First-principles data

rhombohedral CHf$_3$N$_3$Zr (R3m) by r²SCAN => N(E) within ~0.2 eV of E$_F$ 0.279 states/eV per atom